Simulation summary

Compound; Symmetry; System; Functional; Remark; Change in the rigid work of separation per Bi atom (from the pure crystal's) [eV]; Peak traction (in rigid separation, estimated at r2SCAN's peak opening) [GPa]; Relative change in the peak traction (from the pure crystal's, estimated at r2SCAN's peak opening) [%]
Cu; Fm-3m; cleavage through a sheet of Bi on Cu sites in the (111) plane, 4.52 Bi per nm² or 1 per 4 primitive cells of the plane, neutral cell, cut between atomic planes 2.06 Å apart; PBEsol on rescaled r²SCAN geometries; "not checked against measurements; the guests by themselves already part the crystal"; -3.04; 7.18; -69.7